Computed values

Calculations on the silicon vacancy paired with a hydrogen interstitial in zinc-blende Si0.5Ge0.5 (space group F-43m) (an ordered alloy, charge 0, spin 1/2, about Cs symmetry, nucleus: Ge with 4 Si at 2.40 to 2.41 Å, 3.96 Å from the atom with the most spin, mean of 2 alike) with hybrid DFT (HSE06) (remark: the isotropic part lacks core polarization) yield a principal ⁷³Ge hyperfine value (smallest in size) of -8.85 MHz, a principal ⁷³Ge hyperfine value (middle in size) of -9.23 MHz and a principal ⁷³Ge hyperfine value (largest in size) of -15.9 MHz.
Calculations on a substitutional nitrogen impurity at the oxygen site in α-quartz germanium dioxide (charge 0, spin 1/2, about C1 symmetry, nucleus: Ge with 3 O at 1.74 to 1.75 Å and 1 N at 1.82 Å, 1.82 Å from the atom with the most spin, mean of 2 alike) with hybrid DFT (HSE06) (remark: the isotropic part lacks core polarization) yield a principal ⁷³Ge hyperfine value (smallest in size) of 21.5 MHz, a principal ⁷³Ge hyperfine value (middle in size) of 22.7 MHz and a principal ⁷³Ge hyperfine value (largest in size) of 23.7 MHz.
With hybrid DFT (HSE06), we obtain for a divacancy (V2) in germanium (Ge) (at the measured lattice, charge -1, spin 1/2, about Cs symmetry, nucleus: Ge with 4 Ge at 2.45 to 2.50 Å, 4.48 Å from the atom with the most spin, mean of 2 alike) (remark: this charge is never the stable one; may be spin-contaminated; the isotropic part lacks core polarization) a principal ⁷³Ge hyperfine value (smallest in size) of -9.65 MHz, a principal ⁷³Ge hyperfine value (middle in size) of -10.3 MHz and a principal ⁷³Ge hyperfine value (largest in size) of -16.7 MHz.